DFT results

## Y2CrFe in R3m, Mn substituting for Cr, 1 in 7
HSE06 results
substitutional energy: 0.23 eV

## beryllium lanthanum lutetium sulfide BeLa₃LuS₇ in P6₃, hexagonal, phosphorus incorporated on the sulfur sublattice (site 1 of 3), 1 in 14
r²SCAN results
substitutional energy: 3.39 eV